DFT results

## Mo(110), with half a layer of O in threefold hollows (2×1), one impact of a neutral 50 eV Ar atom, incident along the normal, aimed at a point 0.1 Å from the highest Mo atom, on a line that passes 1.77 Å from O 1.1 Å above the top and 1.78 Å from O 1.1 Å above the top, slab at 0 K, depths below the host's highest atom, negative above it
r2SCAN molecular dynamics results
remark: one trajectory, not a mean
potential energy change at 116 fs: 26.07 eV
potential energy change at 447.6 fs: 12.86 eV

## bare Ge(100)-p(2×2) surface with asymmetric dimers, one impact of a neutral 25 eV Ar atom, incident along the normal, on a line that passes 1.00 Å from Ge 1.6 Å below the top and 1.57 Å from Ge 3.0 Å below the top, slab at 0 K, depths below the host's highest atom, negative above it
r2SCAN molecular dynamics results
remark: one trajectory, not a mean
potential energy change at 510.6 fs: 10.26 eV

## fluorinated bixbyite-type Y2O3(111) with a bridging F density of 3.1 nm⁻², recoil ejection of O from the surface, kick along the outward normal to the O atom, which has 4 O-Y bonds to the surface and lies 1.78 Å below the highest atom, 1.94 nm² cell at 0 K, one trajectory after a recoil of 12.23 eV
r2SCAN molecular dynamics results
potential energy change at 4.48 fs: 0.66 eV
potential energy change at 9.16 fs: 2.02 eV
potential energy change at 13.35 fs: 3.51 eV
potential energy change at 19 fs: 5.38 eV
potential energy change at 25.59 fs: 6.76 eV
potential energy change at 31.81 fs: 7.61 eV

## initially bare TiN(100), then modified (added Cl: 16.8 per nm²), recoil ejection of TiCl3 from the surface, kick along the outward normal to the group TiCl3 as a whole, which has 3 Ti-Cl bonds to the surface and whose Ti lies 1.69 Å below the highest atom, 0.71 nm² cell at 0 K, one trajectory after a recoil of 2.662 eV
r2SCAN molecular dynamics results
remark: may be off, as the trajectory didn't conserve energy well
potential energy change at 30.45 fs: 0.63 eV
potential energy change at 66.94 fs: 1.41 eV
potential energy change at 131.5 fs: 1.89 eV
potential energy change at 235.36 fs: 1.70 eV
potential energy change at 330.79 fs: 1.97 eV

## W(110) without adsorbates, one impact of a neutral 75 eV Ar atom, incident along the normal, aimed at a point 0.1 Å from the middle of the widest gap between the top atoms, on a line that passes 1.57 Å from W at the top and 1.73 Å from W at the top, slab at 0 K, depths below the host's highest atom, negative above it
r2SCAN molecular dynamics results
remark: one trajectory, not a mean
potential energy change at 0.7 fs: -0.02 eV
potential energy change at 4.1 fs: 0.05 eV
potential energy change at 7.5 fs: 0.49 eV
potential energy change at 11 fs: 1.89 eV
potential energy change at 14.4 fs: 5.72 eV
potential energy change at 18.1 fs: 17.13 eV

## free h-BN monolayer in vacuum, one impact of a neutral 25 eV Ar atom, incident along the normal, aimed at a point 0.1 Å from the highest B atom, on a line that passes 0.10 Å from B at the top and 1.38 Å from N at the top, slab at 0 K, depths below the host's highest atom, negative above it
r2SCAN molecular dynamics results
remark: one trajectory, not a mean
potential energy change at 1.2 fs: -0.03 eV
potential energy change at 7.1 fs: 0.11 eV
potential energy change at 13 fs: 1.41 eV
potential energy change at 19.1 fs: 6.82 eV
potential energy change at 24.4 fs: 13.38 eV
potential energy change at 32.8 fs: 11.63 eV

## amorphous Al2O3 bearing F, in a rearranged configuration, one impact of a neutral 25 eV Ar atom, incident along the normal, aimed at a point 0.1 Å from the middle of the widest gap between the top atoms, on a line that passes 0.39 Å from Al 1.4 Å below the top and 1.55 Å from O 0.9 Å below the top, slab at 0 K, depths below the host's highest atom, negative above it
r2SCAN molecular dynamics results
remark: one trajectory, not a mean; a learned potential made the glass
potential energy change at 1.2 fs: -0.03 eV
potential energy change at 7.1 fs: -0.02 eV
potential energy change at 13 fs: 0.42 eV
potential energy change at 19 fs: 3.29 eV
potential energy change at 25.2 fs: 13.52 eV
potential energy change at 28.2 fs: 13.39 eV

## chlorinated m-HfO2(-111) with 2.3 singly coordinated and 6.9 bridging Cl per nm², recoil ejection of HfCl from the surface, kick along the outward normal to the group HfCl as a whole with ligands that it shared with its neighbours, which has 4 Hf-O, 2 Hf-Cl and 2 Cl-Hf bonds to the surface and whose Hf lies 2.16 Å below the highest atom, 1.31 nm² cell at 0 K, one trajectory after a recoil of 22.87 eV
r2SCAN molecular dynamics results
remark: may be off, as the trajectory didn't conserve energy well
potential energy change at 113.14 fs: 14.08 eV
potential energy change at 149.85 fs: 14.24 eV
potential energy change at 191.74 fs: 15.65 eV
potential energy change at 234.13 fs: 13.77 eV
potential energy change at 273.16 fs: 12.50 eV
potential energy change at 316.35 fs: 13.79 eV

## bare Si(100)-p(2×2) surface with asymmetric dimers, one impact of a neutral 75 eV Ar atom, incident along the normal, aimed at a point 0.1 Å from the middle of the widest gap between the top atoms, on a line that passes 2.00 Å from Si 1.4 Å below the top and 0.10 Å from Si 2.7 Å below the top, slab at 0 K, depths below the host's highest atom, negative above it
r2SCAN molecular dynamics results
remark: one trajectory, not a mean
potential energy change at 22.2 fs: 34.15 eV
potential energy change at 23.1 fs: 29.31 eV
potential energy change at 141.1 fs: 19.14 eV
potential energy change at 290.4 fs: 15.10 eV
potential energy change at 494.4 fs: 12.17 eV
potential energy change at 623.4 fs: 10.94 eV

## bare (100)-oriented MgO surface, one impact of a neutral 15 eV Ar atom, incident along the normal, aimed at a point 0.1 Å from the middle of the widest gap between the top atoms, on a line that passes 1.40 Å from O at the top and 1.45 Å from Mg at the top, slab at 0 K, depths below the host's highest atom, negative above it
r2SCAN molecular dynamics results
remark: the total energy wasn't well conserved; one trajectory, not a mean
potential energy change at 206.1 fs: 4.77 eV

## α-cristobalite SiO2(101) with 4.9 F per nm², recoil ejection of Si from the surface, kick along the outward normal to the Si atom, which has 4 Si-O bonds to the surface and lies 2.44 Å below the highest atom, 1.63 nm² cell at 0 K, one trajectory after a recoil of 32.23 eV
r2SCAN molecular dynamics results
potential energy change at 3.71 fs: 4.31 eV
potential energy change at 7.8 fs: 7.22 eV
potential energy change at 11.4 fs: 9.08 eV
potential energy change at 16.03 fs: 12.47 eV
potential energy change at 21.25 fs: 15.40 eV
potential energy change at 27.21 fs: 18.66 eV

## restructured a-Si3N4 with NH2 and NH, one impact of a neutral 35 eV Ar atom, incident along the normal, aimed at a point 0.1 Å from the highest Si atom, on a line that passes 0.60 Å from H 0.7 Å above the top and 0.66 Å from N at the top, slab at 0 K, depths below the host's highest atom, negative above it
r2SCAN molecular dynamics results
remark: the total energy wasn't well conserved; one trajectory, not a mean; a learned potential made the glass
potential energy change at 241.1 fs: 15.58 eV
potential energy change at 281.2 fs: 14.19 eV

## Cl/Al(110) at a coverage of 13.3 atoms/nm², recoil ejection of AlCl from the surface, kick along the outward normal to the group fragment of 1 Al and 1 Cl as a whole with ligands that it shared with its neighbours, which has 6 Al-Al and 1 Cl-Al bonds to the surface and whose Al lies 5.69 Å below the highest atom, 0.90 nm² cell at 0 K, one trajectory after a recoil of 6.039 eV
r2SCAN molecular dynamics results
remark: may be off, as the trajectory didn't conserve energy well
potential energy change at 643.1 fs: 3.90 eV
potential energy change at 767.77 fs: 4.15 eV
potential energy change at 892.43 fs: 3.64 eV
potential energy change at 1013.2 fs: 4.28 eV
potential energy change at 1017.1 fs: 4.21 eV
potential energy change at 1032.68 fs: 3.80 eV

## initially bare Cu(111), then modified (added H: 4.6 per nm²), recoil ejection of CuH from the surface, kick along the outward normal to the group CuH as a whole with ligands that it shared with its neighbours, which has 9 Cu-Cu, 1 Cu-H and 2 H-Cu bonds to the surface and whose Cu lies 0.91 Å below the highest atom, 0.66 nm² cell at 0 K, one trajectory after a recoil of 5.276 eV
r2SCAN molecular dynamics results
potential energy change at 136.3 fs: 4.49 eV

## wurtzite-phase ZnO (10-10), bare prior to replacing O with 2 Cl (0.7 per square nanometre), recoil ejection of ZnCl from the surface, kick along the outward normal to the group ZnCl as a whole with ligands that it shared with its neighbours, which has 2 Zn-O, 1 Zn-Cl and 1 Cl-Zn bonds to the surface and whose Zn lies 1.71 Å below the highest atom, 1.34 nm² cell at 0 K, one trajectory after a recoil of 7.225 eV
r2SCAN molecular dynamics results
remark: may be off, as the trajectory didn't conserve energy well
potential energy change at 15.16 fs: 0.95 eV
potential energy change at 31.61 fs: 2.31 eV
potential energy change at 49.61 fs: 3.52 eV
potential energy change at 70.61 fs: 4.28 eV
potential energy change at 103.6 fs: 4.69 eV
potential energy change at 157.6 fs: 5.02 eV

## rearranged amorphous InGaZnO4 with OH, recoil ejection of In from the surface, kick along the outward normal to the In atom, which has 6 In-O bonds to the surface and lies 2.19 Å below the highest atom, 1.16 nm² cell at 0 K, one trajectory after a recoil of 10.3 eV
r2SCAN molecular dynamics results
remark: may be off, as the trajectory didn't conserve energy well; a learned potential made the glass
potential energy change at 13.3 fs: 1.16 eV
potential energy change at 26.8 fs: 2.48 eV
potential energy change at 41.8 fs: 4.00 eV
potential energy change at 59.8 fs: 4.98 eV
potential energy change at 83.8 fs: 6.03 eV
potential energy change at 116.8 fs: 6.75 eV